compound; symmetry; functional; L* value; CIE 1976 a* coordinate; CIE 1976 b* coordinate; C* value in CIELAB color space
Fe₄Ga; I4/m; DFT (r2SCAN); 78; 0.00; 1; 1
Ta4Rh5In; P4/mmm; DFT (r2SCAN); 80; -3; 2; 4
Zr₂AgAl; I4/mmm; DFT (r2SCAN); 73; -1; 0.00; 1
Ti₃NbAu₂C₂; P3m1; DFT (r2SCAN); 75; -1; 0.00; 1
Zr₄In₅Ga₂; P2/m; DFT (r2SCAN); 78; 0.00; 1; 1
Ba2CuAu3Bi4; P-4m2; r²SCAN+rVV10; 76; 1; -1; 1
PaH₂Te; Pmmn; DFT (r2SCAN); 69; -1; -5; 5
Ta₂Ge; Pnma; DFT (r2SCAN); 78; -1; 4; 4
SrPt₂InSn; P2₁/m; DFT (r2SCAN); 84; -3; 12; 13
ScPdAl₂; Cmcm; DFT (r2SCAN); 78; 1; 5; 5
V₂RhC; R3̄m; DFT (r2SCAN); 83; 1; 1; 2
Ba₂RhAgIn₆; P3̄m1; DFT (r2SCAN); 75; 5; -6; 8
Ca₅Au₂In; I4/mcm; DFT (r2SCAN); 84; -1; -2; 2
ScPd₆Ga; Cmmm; DFT (r2SCAN); 80; 1; -2; 2
ScCuZn₃; P2₁/m; DFT (r2SCAN); 79; 3; 8; 9
La4GeTe2Se; P2/m; r²SCAN+rVV10; 59; 0.00; -1; 1
UFe₂P₂; I4/mmm; DFT (r2SCAN); 76; 0.00; 8; 8
Mg₆Ga₅Sn; Cmmm; DFT (r2SCAN); 88; 3; -2; 4
CaAu₈; I4/mmm; DFT (r2SCAN); 86; 0.00; 22; 22
Mg4In2Ga; Immm; DFT (r2SCAN); 92; 0.00; -2; 2
Ba₂NiPt; R3m; r²SCAN+rVV10; 71; -2; 1; 2
Y₃Zr₂NbN₆; C2/m; DFT (r2SCAN); 80; 5; 51; 52
Ba₃CaNi; Pm3̄m; DFT (r2SCAN); 80; 0.00; 2; 2
Ag₂AuGa₈; C2/m; DFT (r2SCAN); 90; -1; 1; 1
Mg₃Au₁₃; P4mm; DFT (r2SCAN); 86; 8; 15; 17
BaAuAl; P4/nmm; DFT (r2SCAN); 80; -1; -2; 2
BaPdSnGe2; I4mm; DFT (r2SCAN); 77; -1; 0.00; 1
SrZnSi; P6₃/mmc; DFT (r2SCAN); 75; -4; 13; 14
HfPd₄In₃; I4/mmm; DFT (r2SCAN); 78; -2; 8; 8
Y4SiS3; I4/mmm; DFT (r2SCAN); 61; -2; 2; 3
Tm₃Os; Pnma; DFT (r2SCAN); 77; -1; 1; 1
Sr2CaAu4Al3; P-4m2; DFT (r2SCAN); 85; 1; 5; 5